Computed values

Formula, Symmetry, System, Theory, Remark, Result
amorphous SiO2 with 4.1 OH per nm², -, "reaction [C2H3O2]* + Ti(NMe2)4 → NMe2* + [C2H3O2]Ti(NMe2)3 (Ti(NMe2)4 = tetrakis(dimethylamido)titanium) at a full inhibitor layer of acetic acid (bound by AcOH + OH* → C2H3O2* + H2O; 3.4 per nm²), less one molecule per cell,, 1.45 nm² cell, gas at 10 Pa", transition-state theory on rev-vdW-DF2//r2SCAN+rVV10, not checked against measurements; an unconfirmed saddle; one patch of a glass that a learned potential made; the slab has a lower form; with estimated vibrations, "log k (base 10, k in s⁻¹) for the surface reaction from the adsorbed state at 250 °C 0.7"
"fluorinated (111) surface of bixbyite In2O3 with 3.4 bridging F atoms per nm², following adsorption of 0.6 HF per nm²", -, "reaction HF(g) → HF(surface, split or whole), 1.78 nm² slab cell", RPBE//r2SCAN+rVV10, not checked against measurements, average ΔE of reaction over the coverage range from zero to the present coverage -0.67 eV
zinc blende BAs, -, "missing B atom, μ_tot(q = 0) = 3 μB, μ_tot(q = -1) = 2 μB", DD-r2SCAN, the spin is unsure; such values missed their lab check, "Franck–Condon relaxation energy in charge state 0 after a vertical transition from charge state -1 0.16 eV; Huang–Rhys factor in charge state 0, starting from the geometry of charge state -1 7.6; effective phonon frequency ħΩ for charge state 0 in the 0/-1 configuration coordinate diagram 21 meV; Franck–Condon relaxation energy in charge state -1 after a vertical transition from charge state 0 0.15 eV; Huang–Rhys factor in charge state -1, starting from the geometry of charge state 0 7.2; effective phonon frequency ħΩ for charge state -1 in the 0/-1 configuration coordinate diagram 20 meV"
α-Ge, -, "substitutional Cu atom, defects of charge -3 at 1 × 10²⁰ cm⁻³, no scattering by free electrons or holes", HSE06 (partly with r2SCAN force constants) + T-matrix and Boltzmann transport, "the same calculation in r2SCAN missed its lab check on dopants that give free carriers; from a small supercell, whose images affect the defect strongly", lattice thermal conductivity κ_L at 300 K for a boundary mean free path of 20 nm 6.89 W/m-K; lattice thermal conductivity κ_L at 300 K for a boundary mean free path of 100 nm 13.4 W/m-K; lattice thermal conductivity κ_L at 300 K for a boundary mean free path of 1000 nm 22.8 W/m-K
"bare NiSi(010), in the setting Pnma, whose b is the shortest axis", -, "etch step CCl4(g) → CCl2 (on 2 Ni) + 2 Cl (each on 1 Si), where the CCl2 is held only through its Cl, with no bond from its C to the surface (CCl4 breaking its C-Cl bond), 1.13 nm² cell", rev-vdW-DF2//r2SCAN+rVV10, "not checked against measurements; the surface is metastable, as it has a lower form", "adsorption energy E_ads prior to reaction, with negative values for exothermic adsorption -0.62 eV"
amorphous InGaZnO_x (In/Ga/Zn molar ratio 1/4/1), -, "Ga atom (neighbours O at 1.82, 1.82 and 1.91 Å; nearest metal Ga at 3.13 Å; 1.73 Å from the defect) with the most spin in its sphere at an O vacancy (charge +1; the missing O was bonded to 3 Ga; nearest metals Ga at 1.7 Å, Ga at 2.0 Å, Ga at 2.1 Å, Ga at 2.8 Å and Ga at 3.4 Å)", r²SCAN, not checked against measurements; a learned potential made the glass; this method's Ga and In couplings were 30 to 70% too small in two measured radicals; the isotropic part lacks core polarization; this form is never the stable one in HSE06, a_iso for ⁶⁹Ga 1987 MHz; ⁶⁹Ga hyperfine tensor eigenvalue closest to zero 1913 MHz; ⁶⁹Ga hyperfine principal value (intermediate in magnitude) 1916 MHz; principal ⁶⁹Ga HFCC (largest in magnitude) 2132 MHz
Si-I, -, "substitutional Zn atom next to a substitutional In atom, charge 0, spin 1/2, about Cs symmetry, nucleus: Si with 4 Si at 2.36 to 2.37 Å, 3.82 Å from the atom with the most spin, mean of 2 alike", PBEsol on HSE06 geometries, the cell is far too small for this state, spin density integrated over the atom's Voronoi cell 0.014 electrons
reaction 1/2 [RhCl(CO)2]2(g) + 1/3 H2(g) → Rh(s) + 2 CO(g) + 2/3 HCl(g) + 1/3 Cl(g), -, -, rev-vdW-DF2, "this method missed its lab check, putting depositions too far uphill", electronic energy of reaction 2.35 eV; Gibbs free energy of reaction at 200 °C and 1 bar partial pressure of each gas 0.82 eV; Gibbs free energy of reaction at 300 °C and 1 bar partial pressure of each gas 0.52 eV; Gibbs free energy of reaction at 400 °C and 1 bar partial pressure of each gas 0.23 eV
a-InGaZnO4 at a low density of 4.75 g/cm³, -, "Ga atom (bonded to 4 O; 3.82 Å from the defect) at an O vacancy (charge 0; the missing O was bonded to 1 In and 2 Ga; nearest metals Ga at 1.5 Å, In at 1.9 Å, Ga at 2.7 Å, Zn at 3.2 Å and Zn at 3.3 Å)", HSE06 on r2SCAN geometries, "such values missed their lab check; a learned potential made the glass; the sign means little, as η is near 1", nuclear quadrupole coupling constant C_Q of ⁷¹Ga 14.7 MHz
amorphous Si3N4 with 4.3 NH2 and 4.3 NH per nm², -, "O atom (in a molecule with no bond to the surface; bonded to H and C; donating an H bond to N) of intact adsorbed HCOOH, coverage 0.86 per nm²", r2SCAN ΔSCF on r2SCAN+rVV10 geometries, "not checked against measurements; one small patch, and a learned potential made the glass; the surface is metastable, as it has a lower form", O 1s core-level shift with respect to the O atom bound to H and C in gaseous HCOOH -3.69 eV; initial-state part of the O 1s shift (relative to O bonded to H and C in gaseous HCOOH) -1.72 eV; final-state (screening) part of the O 1s shift (relative to O bonded to H and C in gaseous HCOOH) -1.97 eV
diamond (C), -, "substitutional I atom, defects of charge +1 at 1 × 10²⁰ cm⁻³, no scattering by free electrons or holes", PBEsol (partly with r2SCAN force constants) + T-matrix and Boltzmann transport, "the same calculation in r2SCAN missed its lab check on dopants that give free carriers; from a small supercell, whose images affect the defect strongly; the force constants are rough", "avg. phonon-defect scattering rate (ΔM only, f = 4 THz) 8.3 ns⁻¹; avg. phonon-defect scattering rate (ΔM only, f = 6 THz) 200 ns⁻¹; avg. phonon-defect scattering rate (ΔM only, f = 8 THz) 700 ns⁻¹; avg. phonon-defect scattering rate (ΔM only, f = 12 THz) 92 ns⁻¹; avg. phonon-defect scattering rate (ΔM only, f = 16 THz) 58 ns⁻¹; avg. phonon-defect scattering rate (ΔM only, f = 24 THz) 80 ns⁻¹"
amorphous InGaZnO_x (In/Ga/Zn molar ratio 3/1/1), -, "Zn atom (bonded to 5 O; 3.74 Å from the defect) at interstitial H (charge -1; as H on metal; nearest metals In at 1.9 Å, In at 1.9 Å, Ga at 2.7 Å, Zn at 3.0 Å and Zn at 3.0 Å)", LAK on r2SCAN geometries, such values missed their lab check; a learned potential made the glass; usually not the lowest form at this charge; includes a lasting rearrangement of the glass, ⁶⁷Zn quadrupole coupling C_Q (eQV_zz/h) -21.1 MHz
gas-phase reaction Al(N(CH3)2)2(dmap) → Al(CH3N(CH3)CH2CH(CH2)O)(N(CH3)2) + HN(CH3)2, -, dmap: 1-dimethylamino-2-propoxide, optB88-vdW//PBE0-D3(BJ), not checked against measurements, enthalpy of reaction at 298 K 204.6 kJ mol⁻¹
the reaction Ni(iPr-dad)2(g) + 2 SiH2I2(g) → NiSi2(s) + 2 CH3C(CH2)NH2(g) + 2 CH2CNH(g) + 3 C2H4(g) + 4 HI(g), -, "iPr-dad: 1,4-diisopropyl-1,4-diazabutadiene", RPBE//rev-vdW-DF2, "this method missed its lab check, putting depositions too far uphill", electronic energy of reaction 5.42 eV; Gibbs free energy of reaction at 200 °C and 1 bar partial pressure of each gas -1.57 eV; Gibbs free energy of reaction at 300 °C and 1 bar partial pressure of each gas -2.88 eV; Gibbs free energy of reaction at 400 °C and 1 bar partial pressure of each gas -4.18 eV
polar orthorhombic (Pca21) ZrO2 with Sc on 3.12% of the cation sites and F on 1.56% of the anion sites, -, "stress-free, one quasi-random Zr31ScO63F cell, single domain, axis 1 the long one and 3 along the polarization as counted from fluorite", r²SCAN, not checked against measurements, "piezoelectric charge constant d33 -1.7 pm/V; piezoelectric charge constant d31 -3.7 pm/V; piezoelectric charge constant d32 -2.9 pm/V; piezoelectric charge constant d15 -3.8 pm/V; piezoelectric charge constant d24 8.2 pm/V; clamped-film piezoelectric coefficient d33,f along c -3.72 pm/V"
Si–O bond cleavage in Si(OH)3-OSiH3 (a cluster model of SiO2) by HF in aqueous solution, -, "3 additional explicit water molecules, 1 M etchant, associative mechanism", r2SCAN-D4/SMD//B3LYP-D4, this method missed its lab check; the change with temperature is unreliable, log10(k_Eyring/s⁻¹) per bond at 80 °C with 1 mol/L etchant 4.0
the 180° domain wall on (11-20) in wurtzite Al0.667Mg0.167Ti0.167N, -, "the armchair inversion boundary, one random arrangement of 240 sites", r2SCAN+rVV10, -, cell length a (monodomain) 3.184 Å; monodomain lattice parameter c 5.008 Å
NiTiGe, Pnma, "DFT-r2SCAN optimised structure, b_0 < a_0 < c_0", PBEsol, -, Sharvin conductance per unit area through the (111) plane 0.0744 ×10¹⁵ S/m²
gas-phase reaction SnCl3(NEtMe) → SnCl3(NHMe) + C2H4, -, -, CCSD(T)//PBE0-D3(BJ), not checked against measurements, enthalpy of reaction at 298 K 80.1 kJ mol⁻¹
GaN, P63mc, "nitrogen vacancy at the (10-10) IDB* inversion domain boundary, in the q = +1 charge state", PBEsol on r2SCAN geometries, not checked against measurements, segregation energy at the site closest to the fault plane (negative = bound) -0.236 eV
bulk InAs (F-43m) in which 1.56% of the arsenic sites are occupied by tellurium (impurity density 2.8×10²⁰ cm⁻³), -, "periodic impurity array (q = 0), undoped r2SCAN+rVV10 latt. params., w/o SOC", r²SCAN, the same calculation in HSE06 missed its lab check, "band-filling shift of the absorption edge for as many electrons in the rigid bands of the dopant-free host 1.291 eV; electron effective mass from the plasma frequency (undoped host, rigid bands, same n) 0.233 mₑ; rigid-band unscreened plasma energy of the pristine host at equal electron density 1.28 eV"
AlNi, Pm-3m, "free-standing (110) slab, 1.21 nm thick,, 6 atomic layers thick, top surface covered by an ordered nitrogen overlayer at 8.6 atoms nm⁻², T = 300 K, current ∥ [1-10]", RPBE on rescaled r2SCAN geometries, not checked against measurements, ballistic-limit G/W (chemical potential shift Δμ = -0.2 eV) 8.25 G₀/nm; ballistic-limit G/W (chemical potential shift Δμ = -0.1 eV) 8.00 G₀/nm; ballistic-limit G/W (chemical potential shift Δμ = +0.1 eV) 8.17 G₀/nm; ballistic-limit G/W (chemical potential shift Δμ = +0.2 eV) 7.20 G₀/nm
reaction Al(CH3CH(CH2)CH3)2(EtCp)* → Al(CH3CH(CH2)CH3)(EtCp)* + CH3CH(CH2)CH3* on Al-terminated RuAl(100), -, -, rev-vdW-DF2, this method missed its lab check, "activation energy from the adsorbed reactant 0.44 eV; transition-state level on the energy profile, with the gas-phase reactant as zero -1.55 eV"
amorphous In-Ga-Zn oxide (In:Ga:Zn = 1:1:2), -, "Zn atom (bonded to 4 O; 3.17 Å from the defect) at interstitial H (charge -1; as H on metal; nearest metals Ga at 1.6 Å, Zn at 1.9 Å, Zn at 2.3 Å, In at 3.0 Å and Zn at 3.2 Å)", HSE06 on r2SCAN geometries, such values missed their lab check; a learned potential made the glass; usually not the lowest form at this charge; includes a lasting rearrangement of the glass, ⁶⁷Zn quadrupole coupling C_Q (eQV_zz/h) 21.9 MHz